First-principles data

transition-state theory on optB88-vdW//r²SCAN+rVV10 gives the reaction RuO4 → RuO3* + O* at a full inhibitor layer of methanethiol (bound by MeSH → CH3S* + ½ H2; 6.3 per nm²) on clean ruthenium (0001) surface (1.57 nm² supercell, gas pressure 10 Pa) (remark: not checked against measurements; an unconfirmed saddle; other bonds change too; the adsorbed precursor is ionized, so this holds only at about one per cell; the inhibitors move aside, over an unknown barrier; with estimated vibrations) a log10 of the site-normalized net reaction rate in s⁻¹ at 150 °C, with competing channels neglected of 4.3, a log10 of the site-normalized net reaction rate in s⁻¹ at 250 °C, with competing channels neglected of 4.3 and a log10 of the site-normalized net reaction rate in s⁻¹ at 350 °C, with competing channels neglected of 4.2.

transition-state theory on optB88-vdW//r²SCAN+rVV10 predicts that the reaction Ru(chd)(CO)3 → Ru(chd)(CO)2* + CO* (Ru(chd)(CO)3 = tricarbonyl(1,3-cyclohexadiene)ruthenium) at a full inhibitor layer of acetylacetone (enol) (bound by Hacac → C5H7O2* + ½ H2; 3.4 per nm²) on bare TiN(100) surface (1.78 nm² supercell, gas pressure 10 Pa) (remark: not checked against measurements; from a constrained structure, not a true saddle; its electronic state is in doubt; the final products' energy is unknown; with estimated vibrations) has a log10 of the site-normalized net reaction rate in s⁻¹ at 150 °C, with competing channels neglected of -34.9, a log10 of the site-normalized net reaction rate in s⁻¹ at 250 °C, with competing channels neglected of -28.7 and a log10 of the site-normalized net reaction rate in s⁻¹ at 350 °C, with competing channels neglected of -24.6.

transition-state theory on rev-vdW-DF2//r²SCAN+rVV10 predicts that the reaction MoOF4 → MoOF3* + F* (opening one of the surface's Si-O bonds) on amorphous SiO2 with 4.1 OH per nm² (1.45 nm² cell, gas at 10 Pa) (remark: this method missed its lab check on sticking probabilities; one patch of a glass that a learned potential made; the product can fall back, so it assumes a further step that takes 1 s; the slab has a lower form; with estimated vibrations) has a log10 of the site-normalized net reaction rate in s⁻¹ at 150 °C, with competing channels neglected of -0.4, a log10 of the site-normalized net reaction rate in s⁻¹ at 250 °C, with competing channels neglected of -2.4, a log10 of the site-normalized net reaction rate in s⁻¹ at 350 °C, with competing channels neglected of -4.3 and a log10 of the site-normalized net reaction rate in s⁻¹ at 450 °C, with competing channels neglected of -5.6.

transition-state theory on r²SCAN+rVV10 gives the reaction C5H7O2* + H2 → Hacac + H* at a full inhibitor layer of acetylacetone (enol) (bound by Hacac → C5H7O2* + ½ H2; 2.7 per nm²) on bare W(110) (1.48 nm² cell, gas at 10 Pa) (remark: this method missed its lab check on layers' densities and losses; the loss may only thin the layer) a log10 of the site-normalized net reaction rate in s⁻¹ at 150 °C, with competing channels neglected of -22.6, a log10 of the site-normalized net reaction rate in s⁻¹ at 250 °C, with competing channels neglected of -14.3, a log10 of the site-normalized net reaction rate in s⁻¹ at 350 °C, with competing channels neglected of -9.5 and a log10 of the site-normalized net reaction rate in s⁻¹ at 450 °C, with competing channels neglected of -6.8.

transition-state theory on r²SCAN+rVV10 gives the reaction RuCpEt(CO)2 → Ru(C5H5)Et(CO)* + CO (RuCpEt(CO)2 = dicarbonyl(cyclopentadienyl)(ethyl)ruthenium) at a full inhibitor layer of acetylacetone (enol) (bound by Hacac + NH2* → C5H7O2* + NH3; 3.4 per nm²), less one molecule per cell, on amorphous Si<sub>3</sub>N<sub>4</sub> film surface with NH<sub>2</sub> and NH site densities of 4.3 and 4.3 nm⁻², respectively (1.16 nm² supercell, gas pressure 10 Pa) (remark: not checked against measurements; a higher saddle may lie on the way; its edge-sharing tetrahedra may be unusually reactive; no saddle was found; one patch of a glass that a learned potential made; the products lie above the transition state; the slab has a lower form; with estimated vibrations) a log10 of the site-normalized net reaction rate in s⁻¹ at 150 °C, with competing channels neglected of -28.9, a log10 of the site-normalized net reaction rate in s⁻¹ at 250 °C, with competing channels neglected of -23.8 and a log10 of the site-normalized net reaction rate in s⁻¹ at 350 °C, with competing channels neglected of -20.3.

transition-state theory on r²SCAN+rVV10 predicts that the reaction MoCl5 → MoCl4* + Cl* at a full inhibitor layer of butylphosphonic acid (bound by BuPO3H2 + OH* → PC4H10O3* + H2O; 5.4 per nm²) on OH-terminated amorphous Al<sub>2</sub>O<sub>3</sub> (7.2 OH nm⁻²) (1.11 nm² supercell, gas pressure 10 Pa) (remark: not checked against measurements; from a constrained structure, not a true saddle; one patch of a glass that a learned potential made; the final products' energy is unknown; the reference layer relaxed to a lower form; the slab has a lower form; with estimated vibrations) has a log10 of the site-normalized net reaction rate in s⁻¹ at 250 °C, with competing channels neglected of -91.1, a log10 of the site-normalized net reaction rate in s⁻¹ at 400 °C, with competing channels neglected of -71.3 and a log10 of the site-normalized net reaction rate in s⁻¹ at 550 °C, with competing channels neglected of -58.7.

transition-state theory on HSE06-D3(BJ)//r²SCAN+rVV10 gives the reaction O-H* + Ru(tmm)(CO)3 → O-Ru(CO)3(tmm·H)* (Ru(tmm)(CO)3 = tricarbonyl(trimethylenemethane)ruthenium) at a full inhibitor layer of acetic acid (bound by AcOH + OH* → C2H3O2* + H2O; 5.7 per nm²), less one molecule per cell, on OH-covered wurtzite CoO(0001) (5.7 bridging OH/nm²) as a model for the native oxide on Co (1.40 nm² supercell, gas pressure 10 Pa) (remark: not checked against measurements; a higher saddle may lie on the way; an unconfirmed saddle; other bonds change too; with estimated vibrations) a log10 of the site-normalized net reaction rate in s⁻¹ at 150 °C, with competing channels neglected of -15.8, a log10 of the site-normalized net reaction rate in s⁻¹ at 250 °C, with competing channels neglected of -13.0 and a log10 of the site-normalized net reaction rate in s⁻¹ at 350 °C, with competing channels neglected of -11.1.

transition-state theory on ωB97M-V//r²SCAN+rVV10 predicts that the reaction O-H* + Hf(MeCp)2Me(OMe) → O-Hf(MeCp)2(OMe)* + CH4 (Hf(MeCp)2Me(OMe) = methoxo(methyl)bis(methylcyclopentadienyl)hafnium) at a full inhibitor layer of aniline (bound by aniline + OH* → C6H6N* + H2O; 4.2 per nm²), less one molecule per cell, on amorphous HfO2 with 6.7 OH per nm² (1.19 nm² cell, gas at 10 Pa) (remark: not checked against measurements; a surface atom is drawn up, over an unknown barrier; an unconfirmed saddle; one patch of a glass that a learned potential made; with estimated vibrations) has a log10 of the site-normalized net reaction rate in s⁻¹ at 150 °C, with competing channels neglected of -22.7, a log10 of the site-normalized net reaction rate in s⁻¹ at 250 °C, with competing channels neglected of -19.2 and a log10 of the site-normalized net reaction rate in s⁻¹ at 350 °C, with competing channels neglected of -16.9.

transition-state theory on rev-vdW-DF2//r²SCAN+rVV10 gives the reaction Hf(NMe2)4 → C8H23HfN4* + H* (by C-H scission; Hf(NMe2)4 = tetrakis(dimethylamido)hafnium) at a full inhibitor layer of (dimethylamino)trimethylsilane (bound by SiMe3(NMe2) → SiC5H14N* + ½ H2; 2.0 per nm²), less one molecule per cell, on clean molybdenum (110) surface (1.54 nm² supercell, gas pressure 10 Pa) (remark: not checked against measurements; assumes that the H is carried off; its electronic state is in doubt; with estimated vibrations) a log10 of the site-normalized net reaction rate in s⁻¹ at 150 °C, with competing channels neglected of 4.1, a log10 of the site-normalized net reaction rate in s⁻¹ at 250 °C, with competing channels neglected of 4.1 and a log10 of the site-normalized net reaction rate in s⁻¹ at 350 °C, with competing channels neglected of 4.0.

transition-state theory on ωB97M-V//r²SCAN+rVV10 gives the reaction O-H* + MoO2Cl2 → O-MoO2Cl* + HCl at a full inhibitor layer of butylphosphonic acid (bound by BuPO3H2 + OH* → PC4H10O3* + H2O; 3.4 per nm²), less one molecule per cell, on OH-terminated amorphous TiO<sub>2</sub> (4.1 OH nm⁻²) (1.46 nm² supercell, gas pressure 10 Pa) (remark: not checked against measurements; a lower path may exist; an unconfirmed saddle; one patch of a glass that a learned potential made; the reference layer relaxed to a lower form; the separated products may be too high; with estimated vibrations) a log10 of the site-normalized net reaction rate in s⁻¹ at 250 °C, with competing channels neglected of -8.7, a log10 of the site-normalized net reaction rate in s⁻¹ at 400 °C, with competing channels neglected of -6.3 and a log10 of the site-normalized net reaction rate in s⁻¹ at 550 °C, with competing channels neglected of -4.9.

transition-state theory on r²SCAN+rVV10 predicts that the reaction SiH3(NiPr2) → C6H16NSi* + H* (by C-H scission; SiH3(NiPr2) = (diisopropylamino)silane) at a full inhibitor layer of aniline (bound by aniline → C6H6N* + ½ H2; 5.4 per nm²) on bare Cu(111) (1.48 nm² cell, gas at 10 Pa) (remark: not checked against measurements; a surface atom is drawn up, over an unknown barrier; from a constrained structure, not a true saddle; the final products' energy is unknown; with estimated vibrations) has a log10 of the site-normalized net reaction rate in s⁻¹ at 150 °C, with competing channels neglected of -38.4, a log10 of the site-normalized net reaction rate in s⁻¹ at 250 °C, with competing channels neglected of -31.3 and a log10 of the site-normalized net reaction rate in s⁻¹ at 350 °C, with competing channels neglected of -26.5.